DFT results

bare MgO(100), surface Mg atom (bonded to 5 O; 2.2 Å below the adsorbate-free surface's top heavy atom) beside the adsorbed product of the step SiMe3(NMe2) → SiMe3* + NMe2*, coverage 0.71 per nm² | r²SCAN on r²SCAN+rVV10 geometries (remark: the product may have lower forms) | net Bader charge of the magnesium atom in the ground state: 1.66 e | final-state partial charge on Mg from Bader analysis, including the charge of the core hole: 2.26 e